Simulation summary

IrPd3Sn4 (space group #6) by DFT (r2SCAN) -> computed E_g^SOC 0.00 eV
Hf3NbC2N2 (space group #166) by DFT (r2SCAN) -> ε_2^inter(3 eV) 3.5, ε_2^inter(5 eV) 9.5
RhPd2Al4 (space group #65) by DFT (r2SCAN) -> mean atoms-in-molecules (AIM) charge on Rh -2.70 e, mean atoms-in-molecules (AIM) charge on Pd -2.26 e, mean atoms-in-molecules (AIM) charge on Al 1.80 e
RuRhGa2 (space group #225) by DFT (r2SCAN) -> plasma frequency 6.31 eV, root-mean-square Fermi velocity 9.10 ×10⁵ m/s, figure of merit ρ_0λ 11.3 ×10⁻¹⁶ Ω m²
La3Mg4 (space group #139) by DFT (r2SCAN) -> La 5d orbital occupancy per atom 2.7, DOS-weighted average of E − E_F over occupied La 5d states -0.98 eV, La 4f orbital occupancy per atom 0.1, DOS-weighted average of E − E_F over occupied La 4f states -0.57 eV
La3CuGeS7 (space group #173) by DFT (r2SCAN) -> electron effective mass in the ab plane 1.3 m0, electron mass parallel to the c-axis 0.74 m0
VRhPt (space group C2/m) by DFT (r2SCAN) -> absolute value of the spin moment μ_S at the V site (SOC included) 0.75 μB
La2RhAu (space group R-3m) by DFT (r2SCAN) -> mean La Bader volume 23.1 Å3, mean Rh Bader volume 30.0 Å3, mean Au Bader volume 34.5 Å3